At the r2SCAN+rVV10 with HSE06 band edges level, C substituting for Bi (C_Bi) in LaMg3Bi3 in R-3, rhombohedral (in the growth regime where the defect forms most readily) shows a formation energy ΔEf with the Fermi level at the center of the bandgap of 2.30 eV.